First-principles data

ordered Mg0.5Zn0.5Se (P-4m2), Ru_Zn defect, ordered compound, μi set to the pure elements | r2SCAN+rVV10 with HSE06 band edges (remark: not checked against measurements) | formation energy for EF in the middle of the band gap 3.37 eV | favored charge state for the Fermi level at the gap center 0.00 e
Al2SbAs (P-4m2), H on As's site, an ordered alloy, with the pure elements as reservoirs | r2SCAN+rVV10 with HSE06 band edges (remark: not checked against measurements) | formation energy for EF in the middle of the band gap 3.39 eV | favored charge state for the Fermi level at the gap center 0.00 e
tetragonal PbTiO3 (P4mm), Sr on Ti's site, with the pure elements as reservoirs | DFT-HSE06 (remark: a hybrid suits this metal reservoir poorly; not checked against measurements) | formation energy for EF in the middle of the band gap 3.70 eV | favored charge state for the Fermi level at the gap center -2 e | energy of formation for net charge 0 with the electron chemical potential at the VBM 6.15 eV | energy of formation for net charge -2 with the electron chemical potential at the VBM 6.81 eV
gallium antimonide-I, Bi_Sb defect, Δμi = 0 for all elements, relative to the elemental phases | r2SCAN+rVV10 with HSE06 band edges (remark: an unsure finite-size correction; not checked against measurements) | formation energy for EF in the middle of the band gap 0.47 eV | favored charge state for the Fermi level at the gap center 0.00 e
Ge4SeS3 (P-1), interstitial As, an ordered alloy, with the pure elements as reservoirs | DFT-HSE06 (remark: a lower state may be missing; not checked against measurements) | formation energy for EF in the middle of the band gap 1.61 eV | favored charge state for the Fermi level at the gap center -1 e | energy of formation for net charge +3 with the electron chemical potential at the VBM 0.93 eV | energy of formation for net charge +1 with the electron chemical potential at the VBM 1.68 eV | energy of formation for net charge -1 with the electron chemical potential at the VBM 2.43 eV
fluorite calcium fluoride, Er_Ca defect, Δμi = 0 for all elements, relative to the elemental phases | rev-vdW-DF2 with HSE06 band edges (remark: the guest's 4f shell is frozen; not checked against measurements) | formation energy for EF in the middle of the band gap -1.36 eV | favored charge state for the Fermi level at the gap center 1 e
ordered ZnSe0.25S0.75 (P-43m), Cu_i defect, ordered compound, μi set to the pure elements | DFT-HSE06 (remark: a lower state may be missing; not checked against measurements) | formation energy for EF in the middle of the band gap 1.19 eV | favored charge state for the Fermi level at the gap center 1 e | energy of formation for net charge +1 with the electron chemical potential at the VBM -0.33 eV
rhombohedral Bi2Te3 (R-3m), Ba on Bi's site, with the pure elements as reservoirs | r2SCAN+rVV10 with HSE06 band edges (remark: not checked against measurements) | formation energy for EF in the middle of the band gap -2.75 eV | favored charge state for the Fermi level at the gap center -1 e
Mg3CdTe4 (P-43m), Gd on Cd's site, an ordered alloy, with the pure elements as reservoirs | DFT-HSE06 (remark: the guest's 4f shell is frozen; not checked against measurements) | formation energy for EF in the middle of the band gap -1.55 eV | favored charge state for the Fermi level at the gap center 1 e | energy of formation for net charge +1 with the electron chemical potential at the VBM -2.93 eV
antimonselite (antimony selenide), Na_i defect, Δμi = 0 for all elements, relative to the elemental phases | DFT-HSE06 (remark: a lower state may be missing; not checked against measurements) | formation energy for EF in the middle of the band gap -1.09 eV | favored charge state for the Fermi level at the gap center 1 e | energy of formation for net charge +1 with the electron chemical potential at the VBM -1.81 eV
rhombohedral bismuth selenide (R-3m), Si_Bi defect, Δμi = 0 for all elements, relative to the elemental phases | DFT-HSE06 (remark: not checked against measurements) | formation energy for EF in the middle of the band gap 0.34 eV | favored charge state for the Fermi level at the gap center 1 e | energy of formation for net charge +1 with the electron chemical potential at the VBM -0.08 eV
silicon carbodiimide nitride (Si2CN4) (Aea2), Sc_C defect, Δμi = 0 for all elements, relative to the elemental phases | r2SCAN with HSE06 band edges (remark: not converged with the cell's size; not checked against measurements) | formation energy for EF in the middle of the band gap 0.56 eV | favored charge state for the Fermi level at the gap center 0.00 e
tetragonal perovskite barium titanate, Pt_Ba defect, Δμi = 0 for all elements, relative to the elemental phases | DFT-HSE06 (remark: the perfect host is probably unstable at 0 K; a hybrid suits this metal reservoir poorly; not checked against measurements) | formation energy for EF in the middle of the band gap 7.05 eV | favored charge state for the Fermi level at the gap center 0.00 e | energy of formation for net charge +5 with the electron chemical potential at the VBM 2.29 eV | energy of formation for net charge +1 with the electron chemical potential at the VBM 5.74 eV | energy of formation for net charge 0 with the electron chemical potential at the VBM 7.05 eV
1T-hafnium disulfide (P-3m1), Se_S defect, Δμi = 0 for all elements, relative to the elemental phases | DFT-HSE06 (remark: not checked against measurements) | formation energy for EF in the middle of the band gap 0.39 eV | favored charge state for the Fermi level at the gap center 0.00 e | energy of formation for net charge 0 with the electron chemical potential at the VBM 0.39 eV
ordered In0.75Al0.25As (P-43m), Te_As defect, ordered compound, μi set to the pure elements | r2SCAN+rVV10 with HSE06 band edges (remark: not checked against measurements) | formation energy for EF in the middle of the band gap -0.13 eV | favored charge state for the Fermi level at the gap center 1 e
orthorhombic tantalum(V) nitride, Ag_Ta defect, site 8f (6 N, ⟨d⟩ = 2.09 Å), chemical potentials of the pure elements | r2SCAN with HSE06 band edges (remark: not checked against measurements) | formation energy for EF in the middle of the band gap 8.65 eV | favored charge state for the Fermi level at the gap center 2 e
α-arsenic triselenide, Pd_As defect, at the 4e position coordinated by 3 Se atoms, mean bond length 2.42 Å, using elemental reservoirs | DFT-HSE06 (remark: a hybrid suits this metal reservoir poorly; not checked against measurements) | formation energy for EF in the middle of the band gap 0.66 eV | favored charge state for the Fermi level at the gap center 0.00 e | energy of formation for net charge +1 with the electron chemical potential at the VBM 0.23 eV | energy of formation for net charge 0 with the electron chemical potential at the VBM 0.66 eV | energy of formation for net charge -1 with the electron chemical potential at the VBM 1.68 eV | energy of formation for net charge -3 with the electron chemical potential at the VBM 5.26 eV
ordered Ga0.75Al0.25P (P-43m), Mg_Ga defect, ordered compound, μi set to the pure elements | rev-vdW-DF2 with HSE06 band edges (remark: not checked against measurements) | formation energy for EF in the middle of the band gap 0.07 eV | favored charge state for the Fermi level at the gap center -1 e
2H-molybdenum ditelluride (P6_3/mmc), Ti_i defect, Δμi = 0 for all elements, relative to the elemental phases | DFT-HSE06 (remark: a lower state may be missing; a hybrid suits this metal reservoir poorly; not checked against measurements) | formation energy for EF in the middle of the band gap 0.25 eV | favored charge state for the Fermi level at the gap center 0.00 e | energy of formation for net charge +2 with the electron chemical potential at the VBM -0.13 eV | energy of formation for net charge 0 with the electron chemical potential at the VBM 0.25 eV | energy of formation for net charge -1 with the electron chemical potential at the VBM 1.10 eV | energy of formation for net charge -2 with the electron chemical potential at the VBM 2.23 eV
YAG (YAG) (Ia-3d), Ag_Al defect, Wyckoff 16a site with 6 O neighbours, mean distance 1.92 Å, chemical potentials set to the elemental phases | rev-vdW-DF2 with HSE06 band edges (remark: not checked against measurements) | formation energy for EF in the middle of the band gap 9.18 eV | favored charge state for the Fermi level at the gap center -1 e
ZB indium arsenide, Ni_i defect, Δμi = 0 for all elements, relative to the elemental phases | r2SCAN+rVV10 with HSE06 band edges (remark: a lower state may be missing; not checked against measurements) | formation energy for EF in the middle of the band gap 1.30 eV | favored charge state for the Fermi level at the gap center 1 e
GaAlSb2 (P-4m2), Cu on Al's site, an ordered alloy, with the pure elements as reservoirs | DFT-HSE06 (remark: not checked against measurements) | formation energy for EF in the middle of the band gap 1.35 eV | favored charge state for the Fermi level at the gap center -2 e | energy of formation for net charge -1 with the electron chemical potential at the VBM 1.98 eV | energy of formation for net charge -2 with the electron chemical potential at the VBM 2.45 eV
rhombohedral YOF (R-3m), As on O's site, with the pure elements as reservoirs | r2SCAN with HSE06 band edges (remark: not checked against measurements) | formation energy for EF in the middle of the band gap 9.54 eV | favored charge state for the Fermi level at the gap center 0.00 e
luzonite Ga3AlAs4 (P-43m), Ni on Ga's site, an ordered alloy, with the pure elements as reservoirs | rev-vdW-DF2 with HSE06 band edges (remark: not checked against measurements) | formation energy for EF in the middle of the band gap 1.57 eV | favored charge state for the Fermi level at the gap center -1 e